Calculated properties

* KNaO (P4/nmm): r²SCAN E_f -1.26 eV per atom
* K2Zn3SiP4 (Ibam): HSE06 E_f -0.46 eV per atom
* Mg2FeIr5B2 (P4/mbm): r²SCAN+rVV10 E_f -0.47 eV per atom
* CsSmZnTe3 (Cmcm): HSE06 E_f -1.31 eV per atom
* SnAs3 (R-3m): r²SCAN+rVV10 E_f -0.06 eV per atom
* SrIr2P2 (P3_221): r²SCAN E_f -1.04 eV per atom
* BiSbO4 (P2_1/c): r²SCAN+rVV10 E_f -1.56 eV per atom
* BaNi2In9 (P6/mmm): r²SCAN+rVV10 E_f -0.28 eV per atom